We ran DFT-HSE06 on a vanadium dopant on an In site in InAl3As4 in P-43m (chemically ordered alloy) and found that its nearest-neighbour V–As distance, charge state 0 is 2.49 angstrom, its off-center distance of the V dopant, charge state 0 is 0.01 angstrom, its nearest-neighbour V–As distance, charge state -1 is 2.53 angstrom and its off-center distance of the V dopant, charge state -1 is 0.12 angstrom.

We ran DFT-r2SCAN on a vanadium dopant on a Ga site in CuAu-I GaAlAs2 (chemically ordered alloy) and found that its nearest-neighbour V–As distance, charge state 0 is 2.47 angstrom, its off-center distance of the V dopant, charge state 0 is 0.03 angstrom, its nearest-neighbour V–As distance, charge state -1 is 2.50 angstrom and its off-center distance of the V dopant, charge state -1 is 0.11 angstrom.